Simulation summary

Crystal	Symmetry	Theory	Volume [Å³ per atom]
CuMnTeSe	R3m, #160	r2SCAN+rVV10	25
La₂RhIrP₂O₂	P4̄m2, #115	DFT (r2SCAN)	17